Calculated properties

Within SOGGA11, molybdenum incorporated on the nickel sublattice in CaF2-type nickel disilicide (1 out of 16) (remark: doubtful) is found to have a density of states N(E) averaged over approximately EF ± 0.4 eV of 0.350 states/eV per atom.